compound; space group; case; functional; remark; result; lab value
AlZn₅La₂; Amm2; (2 1 1) surface plane; r2SCAN+rVV10; -; E_surf 1.24 J m-2; -
SiPN₃; P2₁; -; HSE06 hybrid DFT; -; mean atomic volume 11.2 Å³/atom; -
SnCd₇Hg₁₆Mg₈S₃₂; I4̄2m; (0 0 1) surface plane; r2SCAN meta-GGA; -; E_surf 0.42 J m-2; -
ordered Mg₀.₂₅Cd₀.₇₅Te; Amm2; (0 0 1) surface plane; r2SCAN meta-GGA; -; E_surf 0.36 J m-2; -
AlTlZr₆; P4/mmm; -; r2SCAN meta-GGA; -; mean atomic volume 21.7 Å³/atom; -
Ca₅SrO₆; C2/m; -; DFT-LDA; -; mean atomic volume 13.6 Å³/atom; -
Ti₇Cr₈YF₄₈; P1̄; -; r2SCAN+U; the magnetic order is undecided; magnetic moment 0.48 Bohr magnetons per atom; -
alpha-HgS; -; -; r2SCAN+rVV10; -; "density 8.11 g/cc; energy above the convex hull of competing phases -158 meV/atom; E_coh 2.15 eV atom⁻¹"; "density 8.1 g/cm³ (trigonal, red, 293 K); HgS (F-43m): cohesive energy 95 kcal/mol (four-coordinate structure)"
Y6CrGe2S14; P1; -; HSE06 hybrid DFT; -; computed band gap E_g 1.70 eV; -
SnPd₂K₂; P3̄m1; (0001) surface plane; the study of adsorption in HSE06 (starting from r2SCAN's structures); -; "HSE06-calculated hydrogen adsorption energy ΔE_H -0.15 eV; HSE06 adsorption energy of CO -0.664 eV; ΔE_ads(H) − ΔE_ads(CO) (HSE06) 0.52 eV"; -
ordered GaPSe₃.₈₇₅S₀.₁₂₅; P1; -; HSE06 hybrid DFT; -; computed band gap E_g 2.19 eV; -
Ti₈O₉; C2/m; non-spin-polarized; r2SCAN meta-GGA; -; ΔE_f -2.76 eV atom⁻¹; -